monoclinic MgCd$_{2}$Ge$_{3}$As$_{6}$ (C2, #5); r2SCAN meta-GGA; mean atomic volume 25.1 Å3/atom
trigonal TiSn$_{3}$C$_{4}$ (P3m1, #156); DFT-LDA; mean atomic volume 14.9 Å3/atom